Computed values

compound, functional, remark, result
single Ta adatom at an A step (with a square microfacet) of Os(0001), transition-state theory on PBEsol with r2SCAN+rVV10's prefactor, "the same calculation in r2SCAN+rVV10 missed its lab check on barriers; the prefactor is assumed, and may be tenfold off", exchange rate per path for step descent at 25 °C 0.00038 s⁻¹; exchange rate per path for step descent at 100 °C 0.56 s⁻¹; exchange rate per path for step descent at 250 °C 2300 s⁻¹; exchange rate per path for step descent at 400 °C 230000 s⁻¹
single Rh adatom at an A step (with a square microfacet) of Au(111), transition-state theory on RPBE with r2SCAN+rVV10's prefactor, "the same calculation in r2SCAN+rVV10 missed its lab check on barriers; the adatom is metastable, as it's lower once it enters or rearranges the surface; the prefactor is assumed, and may be tenfold off; only a scale, as the barrier is under 3 kT", exchange rate per path for step descent at 25 °C 1e+12 s⁻¹; exchange rate per path for step descent at 100 °C 1.2e+12 s⁻¹; exchange rate per path for step descent at 250 °C 1.3e+12 s⁻¹; exchange rate per path for step descent at 400 °C 1.4e+12 s⁻¹
one adsorbed cobalt atom at a step with a triangular microfacet (B type) on the (0001) surface of zirconium, transition-state theory on r2SCAN+rVV10 with PBEsol's prefactor, "this method missed its lab check on barriers; functionals disagree on its spin; the slab's magnetism may be an artefact; the prefactor is assumed, and may be tenfold off; only a scale, as the barrier is under 3 kT", exchange rate per path for step descent at 100 °C 3.8e+11 s⁻¹; exchange rate per path for step descent at 250 °C 7.8e+11 s⁻¹; exchange rate per path for step descent at 400 °C 1.2e+12 s⁻¹
single Ir adatom at an A step (with a square microfacet) of Pd(111), transition-state theory on PBEsol, "the same calculation in r2SCAN+rVV10 missed its lab check on barriers; the adatom is metastable, as it's lower once it enters or rearranges the surface; functionals disagree on its spin; the prefactor is assumed, and may be tenfold off; only a scale, as the barrier is under 3 kT", exchange rate per path for step descent at 25 °C 1.8e+12 s⁻¹; exchange rate per path for step descent at 100 °C 1.9e+12 s⁻¹; exchange rate per path for step descent at 250 °C 2e+12 s⁻¹; exchange rate per path for step descent at 400 °C 2e+12 s⁻¹